DFT results

With B3LYP-D4/C-PCM, we obtain for the intermediate state in Cd-S bond cleavage by HF(aq) in CdS modeled as the cluster Cd(OH)(H2O)2-SH (3 further explicit waters, etchant at 1 mol/L, a path on which the metal first binds the new group; at this point: with the bond whole and a new group other than water on the metal) a Cd-S distance (bond to the leaving group) of 2.436 Å, a Cd-F distance (new bond) of 2.218 Å and an angle between the new bond and the bond to the leaving group of 124 degrees.